DFT results

Formula  Space group  Case  Functional  Remark  Result
Al4C2.875Si0.125  R-3m, rhombohedral  random substitutional alloy  r2SCAN meta-GGA  -  mixing energy per atom (ΔE_mix) 62.7 meV atom⁻¹; mixing enthalpy interaction parameter 3.664 eV per shared site; calculated density 2.93 g/cm^3; volume expansion relative to Vegard's rule 0.3 %
yttrium carbodiimide  C2/m, monoclinic  (010)-oriented surface, outermost layer Y2C3N6, subsurface Y2C3N6, from the bulk band edges  r2SCAN meta-GGA  -  ionization energy 5.52 eV
Rb2AgAs3Se6  P21/c, monoclinic  V(Ag) defect, at the chemical potential limit most favorable to the defect  r²SCAN+rVV10 with HSE06 band edges  further charges may be stable  defect formation energy at mid-gap 0.12 eV
monoclinic ZrO2  P21/c  Sr on Zr's site next to Y on Zr's site  r2SCAN meta-GGA  the host may rearrange around Sr_Zr–Y_Zr(-1); the host may rearrange around Sr_Zr(0)  binding energy (positive means attraction) for (Sr(Zr)-Y(Zr))′ formed from Sr(Zr)^{×} + Y(Zr)′ 0.48 eV